First-principles data

Crystal & System & Method & Remark & Result \\
\hline
adsorbate-free β-Ga$_2$O$_3$(010) & S atom (in SH; bonded to H, and to 2 Ga of the surface) of reacted H2S (split into SH (on Ga) and H (on O)), coverage 0.73 per nm² & PBEsol ΔSCF on r2SCAN+rVV10 geometries & not checked against measurements; the surface is metastable, as it has a lower form; other products may be lower & S 2p3/2 core-level shift with respect to S bound to 2 H atoms in gaseous H$_2$S -1.22 eV \\
silylated SiO$_2$ (α-cristobalite, (101) face) with 2.4 –OSi(CH₃)₃ and 2.4 residual OH per nm² & S atom (in Cl2OS; bonded to O and 2 Cl, and to C of the surface) of reacted SOCl2 (turned into CH3Cl2OS (with CH3 from the slab, on Si)), coverage 0.61 per nm² & HSE06 ΔSCF on r2SCAN+rVV10 geometries & not checked against measurements; one of several forms of this termination; other products may be lower; less sure, as electrons probably drifted into a level that the hole pulls down & S 2p3/2 core-level binding energy shift ΔE$_B$ referenced to S coordinated by O and 2 Cl in the free SOCl$_2$ molecule -2.64 eV \\
adsorbate-free β-Si$_3$N$_4$(10$\bar{1}$0) & S atom (bonded to H and C, and to Si of the surface) of intact adsorbed EtSH, coverage 0.76 per nm² & r2SCAN ΔSCF on r2SCAN+rVV10 geometries & not checked against measurements & S 2p3/2 core-electron binding energy shift (ΔCEBE) relative to S bonded to H and C in the free ethanethiol molecule 2.05 eV; initial-state part of the S 2p3/2 shift (relative to S bonded to H and C in gaseous EtSH) 3.62 eV; final-state (screening) part of the S 2p3/2 shift (relative to S bonded to H and C in gaseous EtSH) -1.57 eV \\
clean Mo(110) surface & S atom (bonded to C, and to 2 Mo of the surface) of intact adsorbed COS, coverage 0.89 per nm² & RPBE ΔSCF on r2SCAN+rVV10 geometries & not checked against measurements; partly dissociated, with a bond stretched by over 18%; at best metastable, as a reacted form is lower & S 2p3/2 binding energy shift relative to S bonded to C in gas-phase COS (work function of the adsorbate-free surface added) -4.14 eV \\